Simulation summary

Ga5N2P2Sb (R3m) by SevenNet-0 (machine-learned potential) => lowest zone-centre optic mode frequency (negative when imaginary) 27.31 cm⁻¹
In2Al4N5As (P3m1) by PET-OMat-S (machine-learned potential) => lowest zone-centre optic mode frequency (negative when imaginary) 40.44 cm⁻¹
Li2LaSbTe3S (Pm) by PET-OMat-S+D3(BJ) (machine-learned potential) => lowest zone-centre optic mode frequency (negative when imaginary) 42.88 cm⁻¹
MoMnFeGa (F-43m) by DFT-r2SCAN => lowest zone-centre optic mode frequency (negative when imaginary) 171.7 cm⁻¹
rock-salt CdO, +1.5% uniaxial strain parallel to [001] by DFT-r2SCAN => lowest zone-centre optic mode frequency (negative when imaginary) 227.7 cm⁻¹
YAgCuSn (F-43m) by DFT-PBEsol => lowest zone-centre optic mode frequency (negative when imaginary) 98.92 cm⁻¹, optical reflectance for 589 nm light 61.98 %, real part of the complex refractive index at 589 nm 3.122, k at 589 nm 3.981, real part of the complex refractive index at 193 nm 0.998, k at 193 nm 2.086
MnCoNi6 (Pmm2) by MEAM (force field) => lowest zone-centre optic mode frequency (negative when imaginary) 150.7 cm⁻¹
In2AlPAs2 (P3m1) by PET-OMat-S+D3(BJ) (machine-learned potential) => lowest zone-centre optic mode frequency (negative when imaginary) 29.75 cm⁻¹
VGa2 (Fddd) by MACE-MPA-0 (machine-learned potential) => lowest zone-centre optic mode frequency (negative when imaginary) 54.81 cm⁻¹
Cs2ZrClBr5 (I4mm) by PET-MAD-S 1.6 (machine-learned potential) => lowest zone-centre optic mode frequency (negative when imaginary) 24.11 cm⁻¹
Nb3TiC2N2 (P3m1) by PET-OMat-S (machine-learned potential) => lowest zone-centre optic mode frequency (negative when imaginary) 94.47 cm⁻¹
Nb3MoN2 (P3m1) by DFT-PBEsol => lowest zone-centre optic mode frequency (negative when imaginary) 70.41 cm⁻¹
NiCu2Sn4 (C2/m) by DFT-PBEsol => lowest zone-centre optic mode frequency (negative when imaginary) 73.57 cm⁻¹
Fe7Pt3PdNi3 (P4mm) by PET-OMat-S (machine-learned potential) => lowest zone-centre optic mode frequency (negative when imaginary) 37.20 cm⁻¹
ordered Mg0.5Zn0.5S (R3m) by DFT-r2SCAN => lowest zone-centre optic mode frequency (negative when imaginary) 58.71 cm⁻¹, direction-averaged optical dielectric constant 4.542, n∞ (orientational average) 2.131, linear birefringence (e-ray index minus o-ray index) -0.038
Ni2AgIr4 (Imm2) by PET-OMat-S (machine-learned potential) => lowest zone-centre optic mode frequency (negative when imaginary) 59.03 cm⁻¹